DFT results

[DFT (PBE)] Hg2O (space group #224) (remark: doubtful): density of states within about 0.2 eV of the Fermi energy = 0.325 states/eV per atom
[PET-MAD-S 1.6+D3(BJ) (machine-learned potential)] HfSi4C5 (space group #119) (remark: without LO-TO splitting): highest Γ-point phonon frequency = 892 cm^-1
[DFT (PBEsol)] chalcopyrite InCuSe2, +0.75% (001) biaxial strain: a-axis lattice constant = 5.805 Å, cell length c = 11.48 Å, theoretical density = 5.773 g cm⁻³, average distance from each atom to its closest neighbor = 2.453 Å, shortest Se nearest-neighbour distance = 2.397 Å, distance from selenium to the furthest atom in its first coordination sphere = 2.622 Å; vs experiment: unstrained InCuSe2 (chalcopyrite, I-42d): a = 5.8, c = 11.5 Å, density 5.89 g/cm³
[GFN1-xTB (tight binding)] MoW2TaS8 (space group #156): bulk modulus = 60 GPa
[DFT (PBEsol)] Ti3NbSi3Ge (space group #6), +2% strain applied along the [100] axis: a-axis lattice constant = 4.495 Å, b lattice parameter = 3.569 Å, cell length c = 7.490 Å, theoretical density = 5.437 g cm⁻³, average distance from each atom to its closest neighbor = 2.566 Å, shortest Ti nearest-neighbour distance = 2.512 Å
[DFT (PBE)] cubic PbTiO3 (space group Pm-3m), started as Pmmm: energy difference ΔE with respect to the P4mm phase = 43.78 meV per atom
[DFT (PBEsol)] ZnMg3Te4 (space group #65), +1.5% strain applied along the [001] axis: theoretical VBM–CBM gap = 0.2 eV
[r2SCAN meta-GGA] Sn4Cu (space group #68), +3% (010) biaxial strain (remark: doubtful): density of states within about 0.2 eV of the Fermi energy = 0.459 states/eV per atom, strain energy E_s = 14.62 meV per atom
[PBE+D3(BJ)] MoWSe4 (space group #187), +1.6% (0001) biaxial strain (remark: without LO-TO splitting): highest Γ-point phonon frequency = 344 cm^-1
[DFT (PBE)] Ca2Li2PAs (space group #25) (remark: without LO-TO splitting): highest Γ-point phonon frequency = 463 cm^-1
[DFT (PBE)] Ge3Si2C3 (space group #156): V/N = 14 Å³/atom
[r2SCAN meta-GGA] Ti5Al3N8 (space group C2/m): V/N = 9 Å³/atom
[DFT (PBEsol)] MgSiN2 (space group P-6m2): theoretical density = 3.389 g cm⁻³, average distance from each atom to its closest neighbor = 1.955 Å, a-axis lattice constant = 3.387 Å, cell length c = 3.966 Å, average Si-site bond length (5 nearest neighbors) = 1.966 Å; vs experiment: MgSiN2 (Pna21): density 3140 kg/m³, or 3.14 g/cm³ (ceramic, 300 K)
[r2SCAN meta-GGA] Nb2Si3C5 (space group R3m): V/N = 12 Å³/atom
[DFT (PBE)] Hf2ZrTiSi4 (space group Pm): density of states within about 0.2 eV of the Fermi energy = 0.253 states/eV per atom
[PBE+D3(BJ)] BiSbTe3 (space group #160): V/N = 32 Å³/atom